formula & method & remark & result \\
\hline
I4/mmm In(101) on Cmcm Ta3N5(110) & r²SCAN+rVV10 with HSE06 band edges & this method failed a lab check: a barrier's change between two metals on one substrate & Schottky barrier to the conduction band 0.20 eV; Schottky barrier to the valence band 2.04 eV \\
R3m BaTiO$_{3}$(11$\bar{2}$0) with a Cmcm VB(010) overlayer & r²SCAN+rVV10 & this method failed a lab check: work of separation & W$_{sep}$ 2.12 J/m² \\
P$\bar{3}$m1 La$_{2}$O$_{3}$(0001) with a P6$_{3}$/mmc NbSe$_{2}$(0001) overlayer & r²SCAN+rVV10 & - & d$_{min}$ (film–substrate) 2.91 Å; interface dipole barrier 0.24 eV \\
3C-SiC(001) covered by PtBi & r²SCAN & - & interfacial energy 0.57 J/m² \\
P4$_{2}$/mnm SnO$_{2}$(100) with a P4/nmm ZrSiSe(001) overlayer & r²SCAN+rVV10 & - & d$_{min}$ (film–substrate) 2.91 Å; interface dipole barrier -1.23 eV \\
6H-SiC(0001) covered by Zr$_{3}$Au & r²SCAN & - & interfacial energy 1.06 J/m² \\
P63/mmc MoTe2(0001) on R3m CsGeI3(11-20) & r²SCAN+rVV10 with HSE06 band edges & - & valence band offset E$_{v}$(MoTe$_{2}$) − E$_{v}$(CsGeI$_{3}$) 0.27 eV; conduction band offset E$_{c}$(MoTe$_{2}$) − E$_{c}$(CsGeI$_{3}$) 0.41 eV \\
I4/mmm TiAl3(101) on P212121 BaSiO3(001) & r²SCAN+rVV10 & this method failed a lab check: work of separation & W$_{sep}$ 1.03 J/m² \\
Cmc2$_{1}$ BaZnF$_{4}$(010) with a Pnma IrSi(010) overlayer & r²SCAN+rVV10 & - & d$_{min}$ (film–substrate) 1.76 Å; interface dipole barrier 1.93 eV \\
crystalline HfNbC2 on amorphous ZrO2 with 2 O/nm² between them & r²SCAN & a learned potential made the glass; this method failed its lab check & effective work function of the metal on the dielectric 4.835 eV \\
amorphous Ge$_{0.7}$Er$_{0.3}$O$_{1.85}$/GaN & r²SCAN with hybrid band edges & a learned potential made the glass; this method failed a lab check: barrier for electrons; 4f levels left out & conduction-edge offset (Ge$_{0.7}$Er$_{0.3}$O$_{1.85}$ relative to GaN) 1.11 eV \\
I$\bar{4}$2d ZnGeAs$_{2}$(101)/F$\bar{4}$3m InP(110) heterostructure & r²SCAN+rVV10 with HSE06 band edges & - & valence band offset E$_{v}$(ZnGeAs$_{2}$) − E$_{v}$(InP) 0.50 eV; conduction band offset E$_{c}$(ZnGeAs$_{2}$) − E$_{c}$(InP) 0.14 eV \\